Computed values

Compound, Space group, Case, Method, Remark, Result
GaAl7N8, Cm, "interstitial Zn, an ordered alloy", DD-RSH-CAM, a lower state may be missing; this method missed its lab check, (2+/0) CTL above the VBM 4.54 eV; (2+/0) CTL below the CBM 1.44 eV
adlayer of N(CH3)2 on the Si-terminated (111) surface of CoSi2, -, cell cross-section 1.12 nm^2, rev-vdW-DF2, -, work function at a coverage of 0.9 per nm² 4.46 eV; average Bader charge per adsorbate at a coverage of 0.9 nm⁻² -0.63 e; work function at a coverage of 1.8 per nm² 3.93 eV; average Bader charge per adsorbate at a coverage of 1.8 nm⁻² -0.65 e; work function at a coverage of 2.7 per nm² 3.50 eV; average Bader charge per adsorbate at a coverage of 2.7 nm⁻² -0.67 e
bare W(110), -, "reaction Mo(CO)6 → Mo(CO)5* + CO* (dissociative adsorption), 1.13 nm² cell", RPBE//r²SCAN+rVV10, r2SCAN+rVV10 missed its lab check on barriers; a barrierless path may exist; a lower path may exist, "energy barrier measured from the adsorbed state -0.05 eV; transition-state energy relative to the separated reactants -1.84 eV; reverse activation energy 0.72 eV; overall activation energy, largest rise from any state to a later one 0.00 eV"
an isolated pair of neutral Ca and Ba atoms, -, "lowest electronic state found, classical scattering by the repulsive part of the potential, Ca striking Ba at rest, by laboratory energy", scalar-relativistic r²SCAN, not checked against measurements; the basis may hold a barely bound electron too tightly, cross-section for nuclear stopping at an energy of 1292 eV 667 eV Å²; cross-section for nuclear stopping at an energy of 3876 eV 1000 eV Å²
amorphous Si3N4 slab terminated by F (4.3 per nm²) and NH (4.3 per nm²), -, "(cyclopentadienyl)tris(dimethylamido)hafnium adsorbed, simulation cell cross-section 1.16 nm²", r²SCAN+rVV10, one patch of a glass that a learned potential made; the adsorbed molecule has a nearly broken bond; the slab has a lower form, closest approach of the molecule's N to any surface Si atom 1.93 Å; closest approach of the molecule's Hf to any surface N atom 2.32 Å; Δd_max(Hf–N)/d_0 upon adsorption 20 %; q_Bader of the adsorbed molecule 0.01 e
O vacancy near the amorphous Al2O3/amorphous InGaZnO4 interface, -, "at a depth of 1.6 Å in amorphous InGaZnO4 from interface 2, with 2 In and 2 Zn nearest neighbors", HSE06, one site in one model; one charge is only metastable; the glass itself may hold the carrier; includes a wider rearrangement of the stack; not converged with the cell's size; a lower structure may be missing; this method missed its lab check, "(+2/0) charge transition level above the a-Al2O3 VBM 2.65 eV; trap depth below the conduction band of amorphous Al2O3, +2/0 transition 2.79 eV"
3C-SiC, -, "Cu_Si, charge-state-specific ground-state geometry", HSE06, the spin is unsure; not checked against measurements, "minimum eigenvalue of the elastic dipole tensor P(q = +1), electron chemical potential at the VBM (positive for a defect that expands the host) -0.7 eV; median eigenvalue of P_ij for q = +1 and E_F = E_v (positive = lattice expansion) 6.8 eV; most positive principal value of the elastic dipole tensor for charge state +1, Fermi level pinned at the VBM (positive for an expansive defect) 6.8 eV"
"indium gallium oxide (amorphous, 2 In per 1 Ga)", -, "O atom (bonded to 3 In and 1 Ga; 2.97 Å from the defect) at an O vacancy holding two H (charge +2; as one H on metal and a hydroxyl; the missing O was bonded to 4 In; nearest metals In at 2.1 Å, In at 2.2 Å, In at 2.3 Å, In at 2.6 Å and In at 3.6 Å)", r2SCAN, such values missed their lab check; a learned potential made the glass, NQCC C_Q for ¹⁷O 2.10 MHz; EFG asymmetry parameter η 0.56